Calculated properties

Crystal  Symmetry  Case  Theory  Remark  Result
γ′-TaCo3  -  substitutional antimony impurity at the tantalum site (SbTa), 25% Sb  r2SCAN meta-GGA  -  density of states within about 0.4 eV of the Fermi level 0.871 states/eV per atom
YCu3O4  Pm-3n  -  HSE06 hybrid DFT  -  density of states within about 0.4 eV of the Fermi level 0.295 states/eV per atom
Ni6InSb  P4/mmm  substitutional iron impurity at the nickel site (FeNi) (next to 4 In and 8 Ni), 1 in 24  DFT (PBEsol)  -  density of states within about 0.4 eV of the Fermi level 0.740 states/eV per atom; spin polarisation near the Fermi level -15.70 %; net spin moment of the cell 3.47 μB; largest spin moment on one atom 2.680 μB
Y2CdGe2  P4/mbm  -  HSEsol  -  density of states within about 0.4 eV of the Fermi level 0.237 states/eV per atom
Y2IrNiB2N2  P-4m2  neutral boron-on-nickel antisite (BNi), 32-atom cell  TASK  -  density of states within about 0.4 eV of the Fermi level 0.253 states/eV per atom
La2Pt4Al3Si  P-4m2  Au substituting for Pt (site 1 of 3), 1 in 16  AM05  -  density of states within about 0.4 eV of the Fermi level 0.602 states/eV per atom
Mg2PdBi  P4/mmm  Ag substituting for Mg, 1 in 16  HISS  -  density of states within about 0.4 eV of the Fermi level 0.282 states/eV per atom
Hf2CSn  R-3m  neutral hafnium self-interstitial (Hf_i), 28-atom cell  r²SCAN+SOC  -  density of states within about 0.4 eV of the Fermi level 0.424 states/eV per atom
AuAg5In2  Pbam  substitutional lithium impurity at the silver site (LiAg) (site 3 of 3), 1 in 20  r2SCAN meta-GGA  -  density of states within about 0.4 eV of the Fermi level 0.277 states/eV per atom
VIrCoAl  F-43m  neutral aluminum vacancy (Vac_Al), 32-atom cell  r2SCAN meta-GGA  -  density of states within about 0.4 eV of the Fermi level 0.429 states/eV per atom; net spin moment of the cell 12.99 μB; largest spin moment on one atom 1.523 μB
W2MoReS8  Imm2  neutral molybdenum self-interstitial (Mo_i), 24-atom cell  r²SCAN+rVV10  doubtful: the cells may differ in a second way, such as a distortion that only some of them made, so their differences needn't come from the stated change  density of states within about 0.4 eV of the Fermi level 0.299 states/eV per atom
CsCl-type RuAl  -  -  DFT (PBEsol)  -  density of states within about 0.4 eV of the Fermi level 0.750 states/eV per atom
ordered Mg0.5Zn0.5Rh2Ga  P4/mmm  neutral rhodium-on-zinc antisite (RhZn), 32-atom cell  r2SCAN meta-GGA  -  density of states within about 0.4 eV of the Fermi level 0.395 states/eV per atom
CaPtGe  P31m  -  HSE06 hybrid DFT  -  density of states within about 0.4 eV of the Fermi level 0.338 states/eV per atom
Ca2PdIn  P4/mmm  neutral Ca-on-Pd antisite, 32-atom cell  r2SCAN meta-GGA  -  density of states within about 0.4 eV of the Fermi level 0.536 states/eV per atom
Mg5Au6Ga  C2/m  neutral magnesium-on-gold antisite (MgAu) (next to 6 Au, 1 Ga and 7 Mg), 24-atom cell  DFT (PBEsol)  doubtful  density of states within about 0.4 eV of the Fermi level 0.320 states/eV per atom